Relaxed structures from a DFT study of these cases:
- the Pt-N pair (Pt on Ni's site and N off-centre on a vacant Ni site) in NiSi (Pnma); MnP type structure, 96-site supercell
- Pt on Ni's site in NiSi (Pnma); MnP type structure, 96-site supercell
- N off-centre on a vacant Ni site in NiSi (Pnma); MnP type structure, 96-site supercell

They can include metastable forms, forms that only their symmetry keeps from distorting, and reference structures, such as a clean host or a free molecule. Many lattices were held, and may come from another functional. Learned potentials proposed many of the starting structures, and made any amorphous part.

A supercell with Pt in place of Ni and N in place of Ni (1 N, 46 Ni, 1 Pt and 48 Si atoms), relaxed in r2SCAN:
96
Lattice="0 0 -11.1399 0 -10.0301 -5.5699 -10.2255 0 -5.5699" pbc="T T T"
Ni -10.183 -9.253 -21.223
Si -9.337 -9.228 -19.018
Si -9.343 -5.858 -19.015
Ni -7.733 -7.535 -18.427
Ni -5.142 -7.516 -17.752
Si -6.763 -5.872 -17.156
Si -6.759 -9.115 -17.087
Si -3.442 -7.525 -16.26
Si -8.609 -7.501 -16.215
Si -8.601 -4.102 -16.226
Si -8.601 -0.913 -16.226
Ni -10.18 -9.191 -15.65
Ni -5.055 -5.895 -15.668
Ni -10.183 -5.792 -15.653
Ni -5.069 -9.152 -15.634
N -8.572 -2.508 -15.352
Ni -2.506 -9.185 -14.973
Ni -2.494 -5.877 -14.981
Ni -7.655 -5.795 -14.984
Ni -7.647 -9.177 -14.923
Si -6.053 -7.501 -14.365
Si -0.895 -7.547 -14.393
Si -6.066 -4.266 -14.335
Si -6.066 -0.749 -14.335
Si -8.807 -2.508 -13.564
Si -4.18 -9.167 -13.474
Si -4.204 -5.866 -13.478
Si -9.343 -9.187 -13.445
Si -9.337 -5.817 -13.448
Si -4.18 -2.508 -13.353
Ni -7.733 -7.51 -12.857
Ni -2.581 -7.524 -12.874
Ni -2.626 -4.224 -12.889
Ni -2.626 -0.791 -12.889
Ni -7.688 -4.323 -12.779
Ni -7.688 -0.692 -12.779
Ni -10.2 -4.026 -12.285
Ni -10.2 -0.99 -12.285
Ni -5.142 -7.529 -12.182
Ni -0.046 -7.525 -12.185
Ni -5.175 -4.217 -12.169
Ni -0.061 -4.176 -12.209
Ni -5.175 -0.798 -12.169
Si -6.769 -2.508 -11.668
Si -1.766 -2.508 -11.701
Si -6.763 -9.174 -11.586
Si -1.586 -9.221 -11.636
Si -1.639 -5.846 -11.598
Si -6.759 -5.93 -11.517
Si -3.442 -7.52 -10.69
Si -3.502 -4.213 -10.67
Si -3.502 -0.802 -10.67
Si -8.609 -7.544 -10.645
Si -8.588 -4.197 -10.648
Si -8.588 -0.818 -10.648
Ni -0.239 -2.508 -10.184
Ni -5.055 -9.15 -10.098
Ni -10.18 -5.854 -10.08
Ni -5.069 -5.893 -10.064
Ni -10.17 -2.508 -10.095
Ni -5.102 -2.508 -10.095
Ni -7.655 -9.25 -9.414
Ni -2.494 -9.168 -9.411
Ni -7.647 -5.868 -9.354
Ni -2.506 -5.86 -9.403
Ni -7.628 -2.508 -9.401
Ni -2.585 -2.508 -9.429
Si -6.053 -7.545 -8.795
Si -0.895 -7.498 -8.823
Si -6.039 -4.197 -8.82
Si -0.959 -4.154 -8.834
Si -0.959 -0.861 -8.834
Si -6.039 -0.818 -8.82
Si -4.204 -9.179 -7.908
Si -4.18 -5.878 -7.904
Si -9.335 -2.508 -7.898
Si -4.222 -2.508 -7.888
Ni -2.581 -7.521 -7.304
Ni -7.733 -4.193 -7.262
Ni -2.59 -4.177 -7.309
Ni -7.733 -0.822 -7.263
Ni -2.59 -0.838 -7.309
Ni -0.046 -7.52 -6.615
Ni -5.127 -4.256 -6.641
Ni -5.127 -0.759 -6.641
Si -6.612 -2.508 -6.32
Si -1.586 -5.824 -6.066
Si -1.639 -9.199 -6.028
Si -1.651 -2.508 -6.03
Si -3.41 -4.229 -5.128
Si -3.41 -0.786 -5.128
Pt -5.145 -2.508 -4.497
Ni -2.507 -2.508 -3.825
Si -0.925 -4.186 -3.257
Si -0.925 -0.829 -3.257
Ni -0.061 -0.839 -1.069

A supercell with Pt in place of Ni and N in place of Ni (1 N, 46 Ni, 1 Pt and 48 Si atoms), relaxed in r2SCAN:
96
Lattice="0 0 -11.1399 0 -10.0301 -5.5699 -10.2255 0 -5.5699" pbc="T T T"
Ni -10.15 -9.163 -21.251
Si -9.283 -9.17 -19.034
Si -9.341 -5.858 -19.043
Ni -7.713 -7.496 -18.421
Ni -5.143 -7.525 -17.719
Si -6.731 -5.833 -17.162
Si -6.761 -9.177 -17.148
Si -8.605 -7.508 -16.259
Si -8.579 -4.201 -16.264
Si -3.453 -7.531 -16.235
Si -8.562 -0.827 -16.247
Ni -10.192 -9.195 -15.651
Ni -10.198 -5.858 -15.657
Ni -5.052 -5.858 -15.651
Ni -10.148 -2.539 -15.685
Ni -5.07 -9.218 -15.603
Ni -2.488 -9.192 -14.987
Ni -7.664 -9.125 -14.966
Ni -7.651 -5.873 -14.969
Ni -2.509 -5.869 -14.97
Ni -7.645 -2.523 -14.976
Si -6.025 -7.513 -14.375
Si -0.908 -7.533 -14.386
Si -6.036 -0.755 -14.372
Si -6.066 -4.329 -14.271
Si -9.346 -9.175 -13.454
Si -4.186 -9.249 -13.467
Si -9.339 -5.857 -13.468
Si -9.283 -2.53 -13.459
Si -4.176 -5.875 -13.428
Si -4.143 -2.508 -13.341
Ni -2.599 -7.58 -12.871
Ni -7.728 -7.507 -12.878
Ni -2.599 -4.201 -12.853
Ni -7.7 -0.828 -12.855
Ni -2.598 -0.82 -12.872
Ni -7.73 -4.216 -12.831
Ni -5.143 -7.59 -12.204
Ni -0.047 -7.519 -12.192
Ni -0.062 -4.205 -12.194
Ni -10.201 -0.836 -12.204
Ni -5.158 -0.814 -12.158
Ni -5.146 -4.195 -12.131
Si -6.74 -9.193 -11.607
Si -1.589 -9.208 -11.613
Si -6.741 -5.886 -11.58
Si -1.657 -5.881 -11.6
Si -6.751 -2.514 -11.596
Si -1.63 -2.515 -11.612
Si -8.573 -7.514 -10.695
Si -3.454 -7.537 -10.674
Si -8.606 -4.203 -10.671
Si -3.441 -0.83 -10.671
Si -3.457 -4.183 -10.648
Si -8.571 -0.835 -10.645
Ni -10.197 -5.853 -10.088
Ni -5.058 -5.875 -10.079
Ni -10.19 -2.509 -10.077
Ni -5.095 -9.06 -10.028
Ni -5.074 -2.475 -10.031
Ni -2.562 -9.289 -9.481
Ni -7.616 -9.171 -9.409
Ni -7.642 -5.854 -9.395
Ni -2.51 -5.848 -9.395
Ni -7.662 -2.572 -9.4
Ni -2.497 -2.506 -9.424
Si -6.237 -0.832 -8.981
Si -0.788 -0.838 -8.91
Si -0.953 -7.546 -8.835
Si -6.027 -4.202 -8.822
Si -0.905 -4.17 -8.823
Si -6.031 -7.461 -8.748
Si -4.197 -9.18 -7.881
Si -4.181 -5.837 -7.865
Si -9.337 -2.527 -7.878
Si -4.187 -2.425 -7.885
Ni -2.318 -0.841 -7.381
Ni -2.605 -7.526 -7.299
Ni -7.736 -4.226 -7.321
Ni -2.592 -4.123 -7.312
Ni -7.717 -0.809 -7.305
N -4.214 -0.811 -7.042
Ni -5.14 -4.126 -6.668
Ni -0.058 -7.506 -6.623
Ni -0.042 -4.186 -6.623
Si -1.643 -5.842 -6.052
Si -6.817 -2.514 -6.116
Si -1.627 -9.185 -6.036
Si -1.589 -2.495 -6.039
Si -3.805 -0.758 -5.286
Si -3.399 -4.204 -5.138
Pt -5.103 -2.603 -4.456
Ni -2.522 -2.419 -3.887
Si -0.956 -4.165 -3.263
Si -0.909 -0.833 -3.246
Ni -0.031 -0.837 -1.052

A supercell with Pt in place of Ni and N in place of Ni (1 N, 46 Ni, 1 Pt and 48 Si atoms), relaxed in r2SCAN:
96
Lattice="0 0 -11.1399 0 -10.0301 -5.5699 -10.2255 0 -5.5699" pbc="T T T"
Ni -10.165 -9.215 -21.224
Si -9.273 -9.162 -19.01
Si -9.33 -5.856 -19.035
Ni -7.649 -7.381 -18.35
Ni -5.112 -7.665 -17.829
Si -6.784 -9.148 -17.163
Si -6.279 -5.865 -17.081
Si -8.641 -7.502 -16.231
Si -3.48 -7.528 -16.243
Si -8.643 -4.208 -16.242
Si -8.57 -0.852 -16.246
Ni -10.185 -9.201 -15.659
Ni -5.079 -9.131 -15.651
Ni -10.18 -2.503 -15.661
N -6.037 -5.883 -15.296
Ni -2.492 -9.208 -14.967
Ni -7.634 -9.141 -14.973
Ni -2.515 -5.861 -14.996
Ni -7.669 -2.564 -14.976
Ni -7.925 -5.848 -14.879
Si -6.055 -7.467 -14.417
Si -0.888 -7.538 -14.398
Si -6.083 -4.338 -14.358
Si -6.07 -0.779 -14.359
Si -9.323 -9.185 -13.463
Si -4.198 -9.196 -13.481
Si -9.321 -2.515 -13.454
Si -9.448 -5.853 -13.36
Si -4.159 -2.482 -13.352
Si -4.002 -5.848 -13.331
Ni -2.571 -7.576 -12.883
Ni -7.731 -7.523 -12.858
Ni -2.565 -4.129 -12.869
Ni -7.729 -0.825 -12.858
Ni -2.578 -0.827 -12.873
Ni -7.743 -4.192 -12.838
Ni -5.156 -7.488 -12.262
Ni -0.04 -7.522 -12.197
Ni -5.159 -4.231 -12.233
Ni -0.042 -4.177 -12.203
Ni -5.173 -0.789 -12.178
Si -6.77 -9.188 -11.622
Si -1.618 -9.205 -11.612
Si -6.787 -5.865 -11.582
Si -1.663 -5.853 -11.621
Si -6.768 -2.509 -11.631
Si -1.625 -2.487 -11.597
Si -8.597 -7.527 -10.671
Si -3.473 -7.525 -10.698
Si -8.597 -4.175 -10.657
Si -3.478 -4.182 -10.677
Si -8.573 -0.814 -10.664
Si -3.485 -0.806 -10.677
Ni -5.078 -9.181 -10.141
Ni -10.198 -5.853 -10.089
Ni -5.069 -5.864 -10.095
Ni -0.034 -5.853 -10.072
Ni -10.169 -2.487 -10.086
Ni -5.086 -2.498 -10.138
Ni -7.63 -9.187 -9.413
Ni -2.507 -9.215 -9.436
Ni -7.62 -5.858 -9.393
Ni -2.538 -5.856 -9.402
Ni -7.619 -2.507 -9.414
Ni -2.516 -2.484 -9.435
Si -6.042 -0.811 -8.854
Si -6.026 -7.536 -8.827
Si -0.946 -7.549 -8.815
Si -6.024 -4.172 -8.847
Si -0.942 -4.154 -8.819
Si -0.889 -0.837 -8.815
Si -4.184 -9.258 -7.97
Si -4.197 -2.444 -7.967
Si -9.272 -2.535 -7.878
Si -4.207 -5.869 -7.84
Ni -2.613 -7.548 -7.303
Ni -2.609 -4.163 -7.316
Ni -7.72 -0.819 -7.322
Ni -2.583 -0.831 -7.327
Ni -7.653 -4.347 -7.224
Ni -5.113 -4.083 -6.725
Ni -5.166 -0.818 -6.656
Ni -0.075 -7.562 -6.596
Ni -0.076 -4.145 -6.596
Ni -0.028 -0.829 -6.624
Si -1.652 -5.865 -6.055
Si -6.83 -2.545 -6.122
Si -1.65 -9.202 -6.008
Si -1.648 -2.494 -6.023
Si -3.443 -0.82 -5.16
Si -3.423 -4.221 -5.146
Pt -5.098 -2.58 -4.494
Ni -2.485 -2.488 -3.821
Si -0.896 -4.166 -3.261
Si -0.897 -0.837 -3.242
Ni -0.03 -0.841 -1.055

A supercell with Pt in place of Ni and N in place of Ni (1 N, 46 Ni, 1 Pt and 48 Si atoms), relaxed in r2SCAN:
96
Lattice="0 0 -11.1399 0 -10.0301 -5.5699 -10.2255 0 -5.5699" pbc="T T T"
Ni -10.191 -9.185 -21.222
Si -9.346 -9.168 -19.019
Si -9.343 -5.858 -19.044
Ni -7.728 -7.499 -18.45
Ni -5.139 -7.599 -17.777
Si -6.747 -9.182 -17.174
Si -6.729 -5.884 -17.155
Si -8.574 -7.51 -16.268
Si -3.444 -7.562 -16.248
Si -8.597 -4.201 -16.25
Si -8.567 -0.82 -16.225
Ni -10.148 -9.156 -15.685
Ni -5.046 -5.901 -15.652
Ni -10.195 -5.847 -15.657
Ni -10.177 -2.508 -15.652
Ni -5.111 -9.05 -15.592
Ni -2.577 -9.336 -15.069
Ni -7.611 -9.166 -14.975
Ni -7.646 -5.851 -14.966
Ni -2.509 -5.856 -14.973
Ni -7.677 -2.554 -14.96
Si -6.271 -0.739 -14.457
Si -0.963 -7.549 -14.407
Si -6.034 -7.462 -14.306
Si -6.045 -4.282 -14.325
Si -9.283 -9.162 -13.47
Si -4.198 -9.167 -13.452
Si -9.339 -5.853 -13.471
Si -4.175 -5.827 -13.431
Si -9.339 -2.523 -13.445
Si -4.108 -2.454 -13.338
Ni -2.607 -7.515 -12.866
Ni -7.742 -4.208 -12.863
Ni -2.581 -4.142 -12.856
Ni -7.714 -7.491 -12.848
Ni -7.725 -0.828 -12.824
N -4.18 -0.844 -12.53
Ni -0.063 -7.496 -12.193
Ni -0.04 -4.188 -12.191
Ni -5.142 -4.125 -12.177
Ni -5.14 -7.507 -12.142
Si -6.744 -9.18 -11.591
Si -1.622 -9.179 -11.622
Si -6.739 -5.833 -11.575
Si -1.656 -5.833 -11.596
Si -6.752 -2.515 -11.609
Si -1.577 -2.486 -11.614
Si -8.607 -7.49 -10.695
Si -3.453 -7.521 -10.655
Si -8.577 -4.196 -10.683
Si -3.448 -4.15 -10.652
Si -3.948 -0.827 -10.746
Si -8.565 -0.832 -10.65
Ni -10.202 -5.857 -10.09
Ni -5.052 -5.835 -10.075
Ni -10.15 -2.546 -10.116
Ni -5.068 -9.208 -10.022
Ni -5.115 -2.639 -10.02
Ni -2.578 -2.362 -9.5
Ni -2.495 -9.192 -9.422
Ni -7.679 -9.1 -9.408
Ni -7.643 -5.867 -9.392
Ni -2.508 -5.854 -9.396
Ni -7.611 -2.527 -9.406
Si -6.017 -0.828 -8.888
Si -6.021 -7.498 -8.805
Si -0.911 -7.532 -8.821
Si -0.951 -4.15 -8.843
Si -0.897 -0.835 -8.822
Si -6.035 -4.249 -8.749
Si -4.176 -9.289 -7.858
Si -4.178 -5.881 -7.862
Si -9.277 -2.535 -7.895
Si -4.203 -2.524 -7.888
Ni -2.599 -7.586 -7.305
Ni -7.719 -4.236 -7.287
Ni -2.599 -4.179 -7.313
Ni -7.69 -0.813 -7.315
Ni -2.604 -0.835 -7.327
Ni -5.153 -0.815 -6.651
Ni -0.048 -7.518 -6.626
Ni -5.138 -4.202 -6.589
Ni -0.058 -4.202 -6.626
Ni -10.19 -0.833 -6.643
Ni -0.024 -0.832 -6.62
Si -1.65 -5.883 -6.053
Si -6.815 -2.518 -6.092
Si -1.624 -2.513 -6.055
Si -1.585 -9.216 -6.045
Si -3.397 -0.795 -5.153
Si -3.409 -4.216 -5.124
Pt -5.086 -2.466 -4.431
Ni -2.465 -2.512 -3.853
Si -0.782 -0.834 -3.356
Si -0.908 -4.177 -3.248
Ni -2.297 -0.83 -1.83
